Calculated properties

formula & case & method & remark & result \\
\hline
Pca2_1 HfO2 (111) slab in vacuum (4 cation layers) & polar axis c, with 4 H2O taken up on each face and 1 × (H⁺ taken off on the positive face and H⁺ added on the negative face) per 45 Å² cell & r²SCAN+rVV10 & not checked against measurements & average bond length of 3-fold coordinated O at the positive polar surface 2.12 Å; average Bader charge of 3-fold coordinated O on the positive polar surface -1.32 e; average bond length of 4-fold coordinated O at the positive polar surface 2.16 Å; average Bader charge of 4-fold coordinated O on the positive polar surface -1.33 e; average cation–OH bond length for 1-fold coordinated OH on the positive polar surface 2.10 Å; mean Bader charge on OH bonded to 1 cation at the positive polar face -0.68 e \\
Pca2_1 Hf0.5Zr0.5O2 (111) slab in vacuum (5 cation layers) & polar axis c, Hf and Zr in alternate planes, at -3% biaxial strain, bare, faces named by its polarization as cut & r²SCAN+rVV10 & not checked against measurements; the film left that phase as it relaxed, and what it became depends on the search & average bond length of 3-fold coordinated O at the positive polar surface 2.19 Å; average Bader charge of 3-fold coordinated O on the positive polar surface -1.34 e; average bond length of 4-fold coordinated O at the positive polar surface 2.19 Å; average Bader charge of 4-fold coordinated O on the positive polar surface -1.34 e \\
Pca2_1 ZrO2 (100) slab in vacuum (6 cation layers) & polar axis c, with 3 H2O taken up on each face per 26 Å² cell & r²SCAN+rVV10 & not checked against measurements; some molecules are loosely bound and turn easily; sensitive to the arrangement of H & mean bond length of oxygen with 3 cation neighbours on the face of lower vacuum level E_vac 2.14 Å; Bader charge averaged over O sites bound to 3 cations on the face of lower vacuum level -1.34 e; mean d(cation–OH) for OH bonded to 1 cation on the face with lower E_vac 2.13 Å; atoms-in-molecules (AIM) charge averaged over OH species bonded to 1 cation on the face with the lower-lying vacuum level -0.68 e; average bond length of 2-fold cation-coordinated OH at the termination with the lower vacuum level 2.16 Å; average Bader charge of OH bonded to 2 cations on the surface with the lower vacuum level -0.68 e \\
free-standing wurtzite (P6_3mc) ZnO(11-20) slab with 10 cation layers & with 1 × (O added as a peroxide) on each face per 29 Å² cell & r²SCAN+rVV10 & not checked against measurements & mean surface M–(μ_3-O) bond distance 1.89 Å; average Bader charge of surface O_3c -1.22 e; mean bond length of peroxide O bound to 2 cations (at the surface) 2.06 Å; mean Bader charge of peroxide O bound to 2 cations (at the surface) -0.68 e \\